First-principles data

1. Al$_{4}$InNSb$_{4}$ (I$\bar{4}$), under 1 GPa: r²SCAN calculated minimum direct band gap 1.088 eV
2. magnesium cobalt copper boride (MgCoCu$_{2}$B) (P4/mmm): PBEsol+SOC average DOS within approximately ±0.2 eV of the Fermi level 0.628 states/eV per atom
3. hafnium rhodium phosphide (HfRhP) (Pnma): TM average DOS within approximately ±0.4 eV of the Fermi level 0.224 states/eV per atom
4. hexagonal zirconium(II) oxide, under 20 GPa: r²SCAN average DOS within approximately ±0.2 eV of the Fermi level 0.023 states/eV per atom
5. intermetallic V$_{3}$Cr$_{5}$ (P4/mmm): MACE-MPA-0 (machine-learned potential) atomic volume 12 Å³ per atom
6. Bi$_{2}$AuCuAg$_{4}$Te$_{8}$ (I$\bar{4}$m2): DFT-LDA average DOS within approximately ±0.4 eV of the Fermi level 0.594 states/eV per atom
7. ScIr2Ga (Fm-3m): optB86b-vdW K$_{0}$ 206 GPa
8. intermetallic W$_{5}$Ag$_{3}$ (C2/m): PET-OMat-S (machine-learned potential) (remark: without LO-TO splitting) top zone-centre optical mode 205 cm⁻¹
9. intermetallic Ta$_{8}$Co$_{3}$NiAl$_{12}$ (R$\bar{3}$m), under 5 GPa: r²SCAN cell parameter a 10.04 Å, unit-cell edge length c 11.69 Å, ρ$_{calc}$ 9.790 g/cm^3, mean distance to the closest neighbouring atom 2.567 Å, minimum distance from Al to its nearest neighbors 2.419 Å, longest Al–X distance (X = first-shell neighbor) 2.900 Å
10. ramsdellite-type titania, uniaxial strain ε = +3% along [010]: DD-r2SCANH calculated band-gap energy 4.4 eV [observed: unstrained TiO2 (phase not stated): band gap = 3.0 eV (bulk)]
11. C$_{6}$H$_{16}$B$_{2}$Cl$_{4}$N$_{2}$ (P$\bar{1}$), (001) in-plane biaxial strain of +4.5%, no out-of-plane cell relaxation: r2SCAN+D3(BJ) calculated band-gap energy 6.4 eV
12. Co4PtAl5 (P4/mmm), +1.6% biaxial strain in the (001) plane: r²SCAN average DOS within approximately ±0.2 eV of the Fermi level 0.416 states/eV per atom, ΔE vs. the undeformed cell 5.539 meV/atom, avg. in-plane stress (+ = tension) 4.433 GPa
13. MnCd$_{4}$Se$_{4}$Te (I$\bar{4}$): r2SCANh total magnetic moment per atom 0.5 Bohr magnetons per atom
14. intermetallic Pd$_{2}$AgCu$_{3}$ (P4/mmm): GGA-PBEsol average DOS within approximately ±0.2 eV of the Fermi level 0.242 states/eV per atom, G$_{VRH}$ 43.46 GPa, VRH Young's modulus 119.9 GPa, total-energy difference E − E_I4/mmm 4.73 meV/atom, Poisson's ratio ν$_{H}$ in the Hill approximation 0.380
15. CuAg$_{2}$PO$_{4}$ (P1), uniaxial strain ε = +0.8% along [001]: LAK calculated band-gap energy 0.7 eV
16. C6H8Cl2N2Ni (P2/c), at 3 GPa: r2SCAN+rVV10 (remark: without LO-TO splitting) top zone-centre optical mode 3316 cm⁻¹
17. silver antimony disulfide (Pma2): rev-vdW-DF2 E$_{f}$ -0.3 eV per atom [observed: AgSbS2 (phase not stated): formation enthalpy = -103 kJ/mol (298 K, EMF)]
18. Al$_{2}$In$_{2}$PAs$_{3}$ (Cmmm), under 4 GPa: mBEEF atomic volume 19 Å³ per atom
19. Si$_{5}$Se$_{6}$ (C2/m): r2SCAN-L (remark: doubtful: it includes the strain energy of another functional's geometry) E$_{f}$ 0.0 eV per atom
20. palladium platinum boride (PdPtB) (Cm): vdW-DF-cx (remark: doubtful: it includes the strain energy of another functional's geometry) E$_{f}$ -0.3 eV per atom
21. Zr2OsCo (R-3m), -1.5% biaxial strain in the (110) plane: SevenNet-0 (machine-learned potential) (remark: not the ground state) ΔE vs. the undeformed cell 3.675 meV/atom, avg. in-plane stress (+ = tension) -2.304 GPa
22. aluminium selenide (Pna2$_{1}$): GGA-PBEsol hole effective mass (harmonic mean over directions) 0.314 m0
23. intermetallic HfPt$_{2}$ (I4/mmm): HSE E$_{f}$ -1.2 eV per atom
24. intermetallic CaPt$_{2}$Au$_{4}$ (I4/mmm), uniaxial strain ε = +1.2% along [110]: r²SCAN mean transverse strain ε$_{trans}$ -0.365 %
25. Cu2PbTe3 (Imm2): GGA-PBEsol K$_{0}$ 50 GPa
26. Mo$_{2}$TaS$_{2}$Se$_{4}$ (P3m1): rev-vdW-DF2 E$_{f}$ -0.8 eV per atom
27. Ta2RuC (P63/mmc), at 15 GPa: rMS-RPBEl calculated band-gap energy 0.0 eV
28. YSO (P1): DFT-LDA (remark: doubtful: it includes the strain energy of another functional's geometry) E$_{f}$ -2.7 eV per atom
29. PbGe$_{3}$Te$_{4}$ (R3m): BEEF-vdW median photon energy of the optical transitions 2.277 eV
30. magnesium germanium nitride (R$\bar{3}$m), uniaxial strain ε = +1% along [1$\bar{1}$00]: WC ΔE vs. the undeformed cell 1.192 meV/atom, uniaxial stress (+ tensile, − compressive) 3.863 GPa
31. intermetallic CuNiPt$_{2}$ (P$\bar{1}$): HSE (remark: doubtful) total magnetic moment per atom 0.4 Bohr magnetons per atom
32. potassium sodium aluminum germanide (KNaAl$_{2}$Ge$_{2}$) (P4mm), under 2 GPa: PET-OMAD-S (machine-learned potential) lowest zone-centre optic mode frequency (negative when imaginary) 91.82 cm⁻¹